When CF3CHF → CF3 + CHF (gas phase) (parent molecule: 1,2,2,2-tetrafluoroethyl radical) is calculated with ωB97M-V//ωB97X-D3(BJ) (remark: not checked against measurements), the BDE(0 K) is 3.88 eV. We ran PBEsol ΔSCF on r2SCAN+rVV10 geometries on a C atom (in C8H25N4Ti, which has no bond to the surface; bonded to 3 H and N; one of 8 alike) of reacted Ti(NMe2)4 (turned into C8H25N4Ti (with H from the slab, with no bond to the surface)) on H-covered Ru(0001) (θ = 1 ML, fcc sites) (adsorbed at a surface density of 0.99 × 10¹⁴ per cm²) (remark: not checked against measurements; other products may be lower; the hole is probably overscreened in this small cell; a charge-transfer final state, so the main line may lie higher) and found that its XPS chemical shift of C 1s relative to carbon bonded to 3 H and N in gaseous tetrakis(dimethylamido)titanium, corrected by adding the adsorbate-free substrate's work function is 0.94 eV. We ran rev-vdW-DF2//r2SCAN+rVV10 on the removal of one surface atom as Ni(g) on H-adsorbed Ni(110) (θ = 2.9 H/nm², initially adsorbate-free surface) (A = 0.68 nm² per surface cell) (remark: not checked against measurements; an upper bound; its electronic state is in doubt) and found that its ΔE_rem (minimum over sites found, any ligands supplied by the surface) is 5.28 eV. We ran HSE06 (relaxed in HSE06) on an interstitial H2O (molecular or as 2 OH) in low-density amorphous InGaZnO4 (ρ = 4.75 g/cm³) (at a site beside a void where it rests at charge 0 as two hydroxyls, with O bonded to In at 2.08 Å, In at 2.10 Å, and O bonded to In at 2.03 Å) (remark: a learned potential made the glass; not checked against measurements, and a related check on crystals missed; one site in one model) and found that its ΔE(molecule → 2 OH) is -0.51 eV. When oxygen vacancy near the a-SiO2/a-InGaZnO4 interface (0.1 Å into the amorphous SiO2 from interface 2, total charge +2, reaction: H in the O vacancy + H on a nearby anion → the vacancy + H2) is calculated with r2SCAN (remark: one path at one site in one model; a doubtful saddle; no saddle lies above both ends; not checked against measurements), the forward barrier height is 1.86 eV and the E_TS − E_FS is 0.00 eV. When gaseous BMe2(NEt2) (name: (diethylamino)dimethylborane) is calculated with ωB97M-V without VV10//ωB97X-D3(BJ) (remark: not checked against measurements), the mean static electronic polarizability ⟨α⟩ is 14.8 Å³. When the etch step (*O)2Si(OH)2 + H2O(g) → (*O)Si(OH)3 + *OH (H2O breaking the Si-O back bond) on amorphous SiO2 (4.1 OH/nm²) (initial Si site coordination: 4 O at 1.60/1.63/1.64/1.64 Å, A_cell = 1.45 nm²) is calculated with transition-state theory on ωB97M-V//r2SCAN+rVV10 (remark: r2SCAN+rVV10 missed its lab check on barriers; a higher saddle may lie on the way; one patch of a glass that a learned potential made; one site of one small amorphous model; the surface is metastable, as it has a lower form), the log10(rate/s⁻¹) per free site, from the gas at 1 Torr and 25 °C is -11.1, the log10(rate/s⁻¹) per free site, from the gas at 1 Torr and 250 °C is -5.6, the log10(rate/s⁻¹) per free site, from the gas at 1 Torr and 600 °C is -2.5, the log10 of the unimolecular rate constant in s⁻¹ at 25 °C, adsorbed state to transition state is -9.7, the log10 of the unimolecular rate constant in s⁻¹ at 250 °C, adsorbed state to transition state is -0.4 and the log10 of the unimolecular rate constant in s⁻¹ at 600 °C, adsorbed state to transition state is 4.5. We ran r2SCAN on Al2O3-capped OsAl(110) in the CsCl structure, thin cap generated by melt-quench (49×10¹⁸ atoms/m² layer, arithmetic mean of 2 samples, lateral supercell area 102 Å²) (remark: a learned potential made the layer; the bare face reconstructs in this cell) and found that its average adsorbate–substrate Al–Al bond length is 2.82 angstrom, its average interfacial Al-O bond length (added atoms to substrate) is 1.92 angstrom, its average interfacial Os-Al bond length (added atoms to substrate) is 2.70 angstrom and its average interfacial Os-O bond length (added atoms to substrate) is 2.23 angstrom. We ran RPBE on r2SCAN geometries on Ru_Ir at the (110) APB in IrAl in No. 221 (R = 1/2[1-11], after in-plane sliding away from the ideal structure) (remark: not checked against measurements) and found that its segregation energy at the site closest to the fault plane (negative = bound) is 0.721 eV and its ΔE_seg (most favorable site near the fault, negative = segregation favored) is 0.213 eV. When the gas-phase dissociative electron attachment e⁻ + SiPhCl2 → SiPhCl + Cl⁻ is calculated with PBE0-D3(BJ)//ωB97X-D3(BJ) (remark: not checked against measurements), the minimum energy thermochemically required for the reaction at 0 K is -0.11 eV. We ran LAK on r2SCAN geometries on a Zn atom (bonded to 4 O at 1.90 to 2.11 Å) in amorphous In-Zn mixed oxide with a molar In-to-Zn ratio of 1:3 (sample 3, generated by quenching, no defect introduced) (remark: such values missed their lab check; a learned potential made the glass) and found that its ⁶⁷Zn quadrupole coupling C_Q (eQV_zz/h) is 21.8 MHz. When the gas-phase dissociation HfCpBr2 → HfBr2 + Cp is calculated with ωB97M-V//ωB97X-D3(BJ) (remark: not checked against measurements; spin-contaminated), the BDE(0 K) is 4.60 eV. We ran HSE06 ΔSCF on r2SCAN geometries on a complex of a Ga dopant on an In site and the O vacancy (GaIn–VO) in cubic indium(III) oxide (charge +2, on the In site with 6 O at 2.13 to 2.23 Å, atom: Ga with 5 O at 1.88 to 2.09 Å, part of the defect) (remark: such values missed their lab check, which had only other elements) and found that its ΔE_B(Ga 2p) relative to Ga_In (q = 0) is 0.81 eV. We ran ωB97M-V//PBE0-D3(BJ) on the gas-phase reaction Al(Me-amd)(CH3)2 → Al(Me-amd)(CH3) + CH3 (Me-amd: N,N'-dimethylacetamidinate) (remark: not checked against measurements) and found that its ΔH_rxn at 298 K is 370.6 kJ mol⁻¹. We ran PW6B95-D3(BJ)//ωB97X-D3(BJ) on the product complex of the gas-phase reaction CoCp(CO)2 + C6H5OH → Co(OC6H5)(CO)2 + CpH (singlet; second reactant: a molecular model of a phenolic hydroxyl; surface modeled: an oxidised carbon mask, or a resist) (remark: not checked against measurements) and found that its H_rel (298 K, separated reactants as zero) is 116.1 kJ mol⁻¹. When LaPd2Sb2 in P4/nmm (r2SCAN structure) is calculated with r2SCAN + Boltzmann transport with a constant mean free path (remark: not checked against measurements), the [ρ(B) − ρ(0)]/ρ(0) (orbital, B ⊥ J, mean of three axes, Bλ = 100 T nm) is 4.4 %, the [ρ(B) − ρ(0)]/ρ(0) (orbital, B ⊥ J, mean of three axes, Bλ = 1000 T nm) is 92 %, the orbital LMR at B × MFP = 100 T nm (mean of three axes) is 1.7 % and the orbital LMR at B × MFP = 1000 T nm (mean of three axes) is 20 %. When an O atom (bonded to 1 In and 3 Zn; 3.63 Å from the defect) at interstitial H (charge -1; as H on metal; nearest metals Ga at 1.5 Å, In at 2.3 Å, Zn at 2.5 Å, Zn at 2.5 Å and Zn at 3.1 Å) in amorphous oxide with a metal composition of In:Ga:Zn = 1:1:4 is calculated with LAK on r2SCAN geometries (remark: such values missed their lab check; a learned potential made the glass; usually not the lowest form at this charge; includes a lasting rearrangement of the glass), the nuclear quadrupole coupling constant C_Q of ¹⁷O is -1.02 MHz. We ran unimolecular rate theory on ωB97M(2)//PBE0-D3(BJ) on gaseous Al(N(CH3)2)Br2 (partial pressure 10 Pa in 100 Pa of N2) (remark: the same calculation in ωB97M-V missed its lab check on main-group rates) and found that its log10 of the total rate of unimolecular breakdown in one step, in s⁻¹, at 100 °C is -10.5, its log10 of the total rate of unimolecular breakdown in one step, in s⁻¹, at 200 °C is -5.4, its log10 of the total rate of unimolecular breakdown in one step, in s⁻¹, at 300 °C is -2.1, its log10 of the total rate of unimolecular breakdown in one step, in s⁻¹, at 400 °C is 0.2 and its temperature at which the total single-step unimolecular decomposition rate constant reaches 0.01 s⁻¹ is 305 °C. When one N atom replacing O in a Mo(110)/m-HfO2(010)/Mo(110) heterostructure enriched in O by 5.6 atoms/nm² (1.7 Å from the outermost atomic plane of the electrode at interface 1, coordinated by 2 Hf and 1 Mo, 9.4×10¹³ cm⁻²) is calculated with r2SCAN (remark: one site in one model; only its sign was checked against measurements), the electron injection barrier shift (positive = EWF increase) is 0.05 eV. We ran one-shot HSE06 on r2SCAN+rVV10 orbitals and geometries on a free-standing (110) film of 8 cation layers cut from cubic (fluorite, Fm-3m) CeO2 (with 4 H2O taken up on each face per 42 Å² cell) (remark: not checked against measurements; sensitive to the arrangement of H; one-shot gaps come out too wide in this compound; the k-mesh can miss a band edge) and found that its EA (average of both surfaces) is 2.72 eV and its calculated energy gap (counting any surface states) is 4.48 eV. When the reaction GeCl2(g) → GeCl2* (addition to dangling bonds; the Ge atom bridges the two sites) at two bonded surface atoms (bare Si and bare Si) on Si(110) surface with all other surface sites capped by H (lateral cell area of 1.25 nm²) is calculated with r2SCAN+rVV10 (remark: this method missed its lab check on barriers; a barrierless path may exist; a lower path may exist), the transition-state energy relative to the adsorbed state is 0.12 eV, the E_TS − E(separated reactants) is -0.87 eV and the energy barrier of the reverse step is 0.67 eV. When the gas-phase dissociative ionization e⁻ + HfCl3(NHtBu) → HfCl3 + NHtBu⁺ (rearranged) + 2 e⁻ is calculated with r2SCAN-D4//ωB97X-D3(BJ) (remark: not checked against measurements), the minimum energy thermochemically required for the reaction at 0 K is 9.40 eV. We ran HSE06 on r2SCAN geometries on a Ga atom (neighbours O at 1.79, 1.84, 1.87 and 1.87 Å; nearest metal Zn at 3.02 Å; 4.48 Å from the defect) at an O vacancy (charge +1; the missing O was bonded to 3 Ga; nearest metals Ga at 1.6 Å, Ga at 2.3 Å, Ga at 2.5 Å, Ga at 2.9 Å and Ga at 3.3 Å) in amorphous Ga-Zn oxide (Ga:Zn = 5:1) (remark: not checked against measurements; a learned potential made the glass; it may ionize in a larger cell; this method's Ga and In couplings were 30 to 70% too small in two measured radicals; the isotropic part lacks core polarization; this form is never the stable one in HSE06) and found that its isotropic hyperfine parameter for ⁶⁹Ga is 86.0 MHz, its smallest-magnitude principal value of the ⁶⁹Ga hyperfine tensor is 83.0 MHz, its intermediate-magnitude principal component of the gallium-69 hyperfine interaction is 83.0 MHz and its gallium-69 principal hyperfine parameter A of largest magnitude is 91.0 MHz. When the band of the Ge-Cl stretch of Cl bonded to Ge (mixed with the motion of the slab's own bonds; 8 modes per cell) on (2×1)-reconstructed Ge(100) surface with each dimer atom capped by a single Cl (A_cell = 1.3 nm²) is calculated with rev-vdW-DF2 (remark: not checked against measurements), the surface-normal component of the infrared intensity per cell is 56 km/mol. We ran r2SCAN+rVV10 on Pca2₁ ZrO2 with 6.25% Ti on the cation sites ((001) thin film, in-plane biaxial strain -2%, one Zr30Ti2O64 quasirandom supercell, homogeneous ferroelectric switching along the Pbcm path in which O²⁻ penetrates the cation planes) (remark: not checked against measurements) and found that its polarization switching barrier is 102.0 meV per formula unit, its end-point energy difference of the switching path (final minus initial) at fixed dopant arrangement is 0.1 meV per formula unit and its spontaneous polarization P_s (half the switched charge along c) is 64.5 μC cm⁻². When the reaction MoCp2* → Mo(Cp)* + (Cp)* on Mo(110) is calculated with RPBE//rev-vdW-DF2 (remark: this method puts whole depositions too far uphill), the Δ_rE for separately adsorbed species is 0.15 eV. When gaseous WCl5(AsH3) (name: (arsine)pentachlorotungsten) is calculated with ωB97M-V without VV10//ωB97X-D3(BJ) (remark: not checked against measurements), the mean static electronic polarizability ⟨α⟩ is 23.0 Å³. We ran PBEsol on r2SCAN+rVV10 geometries on rs-MgO (16-f.u. supercell, 2 Mg replaced with Be) (one special quasirandom structure, (001) film biaxially strained by -2%, space group P1, pseudocubic a ≤ b) (remark: not checked against measurements) and found that its mean Be Born charge Z* parallel to a is 1.99 e, its average Born effective charge of Be along the b axis is 2.06 e, its average dynamical effective charge of beryllium in the c direction is 1.93 e, its mean Mg Born charge Z* parallel to a is 1.95 e, its average Born effective charge of Mg along the b axis is 1.95 e and its average dynamical effective charge of magnesium in the c direction is 1.97 e. We ran B3LYP-D4/C-PCM on the second transition state in the aqueous oxidation of the Ge-Si bond of GeH(OH)2-SiH3 (a cluster model of SiGe) by H2O2 (3 further explicit waters, etchant at 1 mol/L, multistep oxidation; at this point: Ge-Si breaks and H transfer) and found that its Ge–Si distance to the leaving group is 2.545 angstrom and its imaginary frequency magnitude is 160 cm^-1. When the CH2CCHCCH* fragmentation step giving CH2CCHC* + CH* on a NiSi(111) slab with an Ni/Si mixed termination is calculated with harmonic transition-state theory on optB88-vdW//rev-vdW-DF2 (remark: the same calculation in rev-vdW-DF2 missed its lab check on barriers; the saddle has no imaginary mode on a rigid slab; a much lower path may exist), the log10 k_fwd (s⁻¹) at 200 °C is -8.9, the log10 k_fwd (s⁻¹) at 300 °C is -5.2, the log10 k_fwd (s⁻¹) at 400 °C is -2.5, the 300 °C reverse rate constant per site at unit coverages, log10(k/s⁻¹) is -0.4 and the log10 of the reaction probability per incident gas molecule at 300 °C is 0.0. We ran PBEsol on Rb2LaNb2O7 in No. 63 (crystal structure from r²SCAN, lattice constants ordered c < b < a) and found that its ballistic conductance per unit area across the (001) plane is 0.200 ×10¹⁵ S/m², its ballistic conductance per unit area across the (100) plane is 0.00265 ×10¹⁵ S/m², its ballistic conductance per unit area across the (010) plane is 0.194 ×10¹⁵ S/m², its ballistic conductance per unit area across the (110) plane is 0.188 ×10¹⁵ S/m², its ballistic conductance per unit area across the (101) plane is 0.194 ×10¹⁵ S/m² and its ballistic conductance per unit area across the (011) plane is 0.190 ×10¹⁵ S/m². When the elementary step CH3CCHC(CH3)O* + * → CH3CCHCCH3* + O* on RuAl(100) with Al termination is calculated with r2SCAN+rVV10//rev-vdW-DF2 (remark: not checked against measurements), the Δ_rE for separately adsorbed species is -0.28 eV.